DFT results

## cadmium gallium nitride (Cd6Ga2N) (space group Fm-3m)
DFT-r2SCAN results
density of states N(E) averaged over approximately EF ± 0.2 eV: 0.343 states/eV per atom

## Cd3Mg3Se2Te4 (space group P3m1), biaxially strained by +1% in the (0001) plane, cell otherwise fixed
DFT-r2SCAN results
mean nearest-neighbour distance: 2.732 angstrom
shortest Te nearest-neighbour distance: 2.793 angstrom
maximum first-shell Te–neighbour separation r_max: 2.856 angstrom

## In2Se2BrI (space group Cm)
LDA+SOC results
remark: doubtful: it includes the strain energy of another functional's geometry
E_f: -0.66 eV/atom

## Mg2Cd2S3Se (space group R3m)
SCAN+rVV10 results
mean atomic volume: 24.5 Å³ per atom

## hafnium tin lead arsenide (Hf4SnPbAs6) (space group I-42m), +0.8% (100) biaxial strain
DFT-PBEsol results
strain energy per atom: 2.159 meV/atom
direction-averaged in-plane stress σip (positive for tension): 2.095 GPa

## Zn4Se3Te (space group P3m1)
DFT-PBEsol results
electron band mass: 0.09 m_0

## Al2In2N3Sb (space group Pm), -1.5% (100) biaxial strain
DFT-PBEsol results
density of states N(E) averaged over approximately EF ± 0.2 eV: 0.176 states/eV per atom
direction-averaged in-plane stress σip (positive for tension): -2.872 GPa

## Sc-Pt-Zn compound ScPtZn (space group I4mm)
DFT-PBEsol results
E_f: -0.85 eV/atom